* amorphous InGaZnO4 (cooled at 3 K/ps), O atom (neighbours Ga at 1.77 Å (which has 4 O), Zn at 1.94 Å (4 O), In at 2.15 Å (5 O); 1.8 Å from the defect) at an O vacancy (charge +2; the missing O was bonded to 1 In, 1 Ga and 1 Zn; nearest metals Ga at 2.2 Å, In at 2.3 Å, Zn at 2.3 Å, Zn at 2.7 Å and Zn at 3.2 Å): LAK on r2SCAN geometries (remark: such values missed their lab check; a learned potential made the glass) C_Q(¹⁷O) 3.90 MHz, EFG asymmetry parameter η 0.70